{"formula": "CdSe", "sg": "Fm-3m", "case": "start: HSE06", "xc": "G0W0@HSE06", "minimum direct gap minus fundamental gap (G0W0 on HSE06) [eV]": 1.39}